monoclinic HfO2 (P21/c), F on O's site next to Nb on Hf's site, charge +1, spin 1/2, on the O site with 3 Hf at a mean 2.08 Å, about C1 symmetry, nucleus: F with 2 Hf at 2.13 to 2.25 Å and 1 Nb at 2.22 Å, part of the defect, 2.22 Å from the atom with the most spin; r2SCAN on HSE06 geometries; net spin on the atom (in its Voronoi cell): 0.035 electrons
Ge, Mn<sub>Ge</sub>, at the measured lattice, charge -2, spin 5/2, about Td symmetry, nucleus: Ge with 3 Ge at 2.43 to 2.44 Å and 1 Mn at 2.46 Å, 2.46 Å from the atom with the most spin, mean of 4 alike; r2SCAN on HSE06 geometries; net spin on the atom (in its Voronoi cell): 0.005 electrons
monoclinic ZrO2 (P21/c), C on O's site next to N on O's site, charge 0, spin 1/2, on the O site with 4 Zr at a mean 2.21 Å and the O site with 3 Zr at a mean 2.09 Å, about C1 symmetry, nucleus: Zr with 6 O at 2.07 to 2.31 Å and 1 C at 2.41 Å, 3.69 Å from the atom with the most spin; HSE (remark: this charge is never the stable one); net spin on the atom (in its Voronoi cell): 0.065 electrons; net s spin on the atom (in its PAW sphere): 0.006 electrons; net p spin on the atom (in its PAW sphere): 0.002 electrons; net d spin on the atom (in its PAW sphere): 0.041 electrons; net f spin on the atom (in its PAW sphere): 0.001 electrons
Si, Fe<sub>i</sub>–Au<sub>Si</sub> complex, charge +1, spin 1, about Cs symmetry, nucleus: Si with 4 Si at 2.34 to 2.40 Å and 1 Fe at 2.57 Å, 2.57 Å from the atom with the most spin; DD-PBE0 on HSE06 geometries (remark: may be spin-contaminated); net spin on the atom (in its Voronoi cell): 0.026 electrons
alpha-quartz SiO2 (P3221), interstitial K, charge 0, spin 1/2, about C1 symmetry, nucleus: Si with 4 O at 1.68 to 1.75 Å, with the most spin; PBEsol on HSE06 geometries (remark: this charge is never the stable one); net spin on the atom (in its Voronoi cell): 0.528 electrons
zircon-type ZrSiO<sub>4</sub>, La<sub>Zr</sub>–F<sub>O</sub> complex, charge +1, spin 1/2, about C1 symmetry, nucleus: F with 1 Si at 1.65 Å, 1 La at 2.41 Å and 1 Zr at 2.48 Å, part of the defect, 5.44 Å from the atom with the most spin; HSE (remark: the defect's images may have set the spin's place); net spin on the atom (in its Voronoi cell): 0.000 electrons
AlN, Hf<sub>Al</sub>–Hf<sub>Al</sub> complex, charge +1, spin 1/2, about Cs symmetry, nucleus: Hf with 4 N at 2.03 to 2.08 Å, part of the defect and with the most spin, mean of 2 alike; r2SCAN on HSE06 geometries; net spin on the atom (in its Voronoi cell): 0.269 electrons
C-type Y<sub>2</sub>O<sub>3</sub>, Zr<sub>Y</sub>–F<sub>O</sub> complex, charge +1, spin 1/2, on the Y site with 6 O at a mean 2.28 Å, about C1 symmetry, nucleus: F with 3 Y at 2.29 to 2.42 Å, part of the defect, 2.81 Å from the atom with the most spin; HSE; net spin on the atom (in its Voronoi cell): 0.021 electrons; net s spin on the atom (in its PAW sphere): 0.001 electrons; net p spin on the atom (in its PAW sphere): 0.005 electrons
cubic diamond (C), Be<sub>C</sub>, charge 0, spin 1, about Cs symmetry, nucleus: C with 3 C at 1.49 to 1.52 Å and 1 Be at 1.64 Å, 2.74 Å from the atom with the most spin; r2SCAN on HSE06 geometries; net spin on the atom (in its Voronoi cell): 0.138 electrons
3C-SiC (F-43m), Ag on Si's site, 3C polytype, charge 0, spin 3/2, about Td symmetry, nucleus: C with 3 Si at 1.85 Å and 1 Ag at 2.14 Å, 2.14 Å from the atom with the most spin, mean of 4 alike; r2SCAN on HSE06 geometries; net spin on the atom (in its Voronoi cell): 0.429 electrons
HfSiO4 (I41/amd), La on Hf's site, charge +1, spin 1, about C1 symmetry, nucleus: La with 8 O at 2.31 to 2.46 Å, part of the defect, 4.84 Å from the atom with the most spin; DD-PBE0 on HSE06 geometries (remark: the defect's images may have set the spin's place); net spin on the atom (in its Voronoi cell): 0.007 electrons
hexagonal La<sub>2</sub>O<sub>3</sub> (P-3m1, no. 164), V<sub>O</sub>–F<sub>O</sub> complex, charge -2, spin 3/2, on the O site with 6 La at a mean 2.73 Å and the O site with 4 La at a mean 2.39 Å, about Cs symmetry, nucleus: La with 6 O at 2.41 to 2.86 Å, 3.69 Å from the atom with the most spin; HSE (remark: the ground state is unsure); net spin on the atom (in its Voronoi cell): 0.194 electrons; net p spin on the atom (in its PAW sphere): 0.008 electrons; net d spin on the atom (in its PAW sphere): 0.075 electrons; net f spin on the atom (in its PAW sphere): 0.011 electrons
β-Si<sub>3</sub>N<sub>4</sub>, Ir<sub>Si</sub>, charge -2, spin 1/2, about C1 symmetry, nucleus: Si with 4 N at 1.64 to 1.76 Å, 3.12 Å from the atom with the most spin; r2SCAN on HSE06 geometries (remark: the ground state is unsure); net spin on the atom (in its Voronoi cell): 0.010 electrons
GaP, V<sub>P</sub>–Zn<sub>Ga</sub> complex, charge +1, spin 1/2, about C3v symmetry, nucleus: P with 4 Ga at 2.36 Å, 5.79 Å from the atom with the most spin, mean of 6 alike; DD-PBE0 on HSE06 geometries (remark: this charge is never the stable one); net spin on the atom (in its Voronoi cell): 0.005 electrons
HfZrO<sub>4</sub> (Pc, no. 7), V<sub>O</sub>–La<sub>Hf</sub> complex, polar orthorhombic phase, Hf and Zr in alternate (001) planes, charge -2, spin 1/2, on the O site with 2 Hf and 1 Zr at a mean 2.11 Å, about C1 symmetry, nucleus: Zr with 7 O at 2.04 to 2.33 Å, 6.19 Å from the atom with the most spin; r2SCAN on HSE06 geometries; net spin on the atom (in its Voronoi cell): 0.096 electrons
α-quartz GeO<sub>2</sub>, Hf<sub>Ge</sub>–Hf<sub>Ge</sub> complex, charge +1, spin 1/2, about C1 symmetry, nucleus: Ge with 4 O at 1.73 to 1.74 Å, 3.36 Å from the atom with the most spin; DD-PBE0 on HSE06 geometries (remark: a lower, rearranged state exists); net spin on the atom (in its Voronoi cell): -0.001 electrons
rutile SnO<sub>2</sub>, Ag<sub>Sn</sub>, charge -1, spin 1, about D2h symmetry, nucleus: Sn with 6 O at 2.02 to 2.08 Å, 3.19 Å from the atom with the most spin, mean of 2 alike; r2SCAN on HSE06 geometries; net spin on the atom (in its Voronoi cell): 0.000 electrons
zinc-blende SiGe, Cr<sub>Si</sub>, an ordered alloy, charge 0, spin 1, about Td symmetry, nucleus: Si with 4 Ge at 2.40 Å, 5.53 Å from the atom with the most spin, mean of 6 alike; HSE (remark: may be spin-contaminated); net spin on the atom (in its Voronoi cell): -0.001 electrons
rutile TiO<sub>2</sub> (P4<sub>2</sub>/mnm, no. 136), Pd<sub>Ti</sub>, charge -1, spin 1/2, about D2h symmetry, nucleus: Ti with 6 O at 1.87 to 2.00 Å, 3.58 Å from the atom with the most spin, mean of 4 alike; r2SCAN on HSE06 geometries; net spin on the atom (in its Voronoi cell): 0.036 electrons
GaN, Sc<sub>Ga</sub>–B<sub>Ga</sub> complex, charge +1, spin 1/2, about Cs symmetry, nucleus: Sc with 4 N at 2.05 to 2.16 Å, part of the defect, 3.17 Å from the atom with the most spin; DD-PBE0 on HSE06 geometries; net spin on the atom (in its Voronoi cell): -0.001 electrons
alpha-Al<sub>2</sub>O<sub>3</sub>, Hf<sub>Al</sub>–Hf<sub>Al</sub> complex, charge +1, spin 1/2, about D3 symmetry, nucleus: Hf with 6 O at 2.01 to 2.15 Å, part of the defect and with the most spin, mean of 2 alike; PBEsol on HSE06 geometries; net spin on the atom (in its Voronoi cell): 0.323 electrons
InP, Si<sub>P</sub>, charge 0, spin 1/2, about Cs symmetry, nucleus: P with 4 In at 2.55 to 2.57 Å, 4.16 Å from the atom with the most spin; r2SCAN on HSE06 geometries (remark: sensitive to the k-mesh); net spin on the atom (in its Voronoi cell): 0.026 electrons